## amorphous InGaZnO4 of low density (5.24 g/cm³), In atom (with a share of the trapped electrons; neighbours O at 2.08, 2.12 and 2.15 Å; nearest metal In at 2.96 Å; 5.43 Å from the defect) at interstitial H (charge -1; as a hydroxyl; nearest metals Ga at 2.5 Å, In at 2.6 Å, Zn at 2.8 Å, In at 3.0 Å and In at 3.1 Å)
LAK on r²SCAN geometries results
remark: such values missed their lab check, which had only other elements; a learned potential made the glass; metals trap two of the electrons, and in HSE06 such forms are almost never as stable as charge +1
¹¹⁵In quadrupole coupling C_Q (eQV_zz/h): -265 MHz
asymmetry parameter η of the electric field gradient tensor: 0.30